Simulation summary

DFT-r2SCAN gives an O atom (bonded to 1 In, 1 Ga and 2 Zn; 3.62 Å from the defect) at interstitial H (charge -1; as H on metal; nearest metals In at 1.9 Å, In at 1.9 Å, Ga at 2.8 Å, Ga at 2.8 Å and Zn at 3.2 Å) in amorphous InGaZnO4 (remark: such values missed their lab check; a learned potential made the glass; usually not the lowest form at this charge; includes a lasting rearrangement of the glass; the sign means little, as η is near 1) an electric quadrupole coupling constant C_Q of the O-17 nucleus of -1.71 MHz and a quadrupole asymmetry parameter η of 0.96.